Computed values

According to r2SCAN, Ba_C in cubic diamond (C) (uncharged) has a displacement of Ba from the lattice site of 0.32 Å. According to r2SCAN, Ba_Si in 3C-SiC (q = +2, spin state 2S = 4) has a displacement of Ba from the lattice site of 0.00 Å.